Task: estimate the DFT (PBEsol) result for diffusion of the pair of substitutional Al and a vacancy on Ti sites along the Σ13 (510)[001] symmetric tilt grain boundary in rock-salt TiN (remark: not checked against measurements).
Answer: segregation energy from the same defect in bulk TiN (negative if bound) -0.51 eV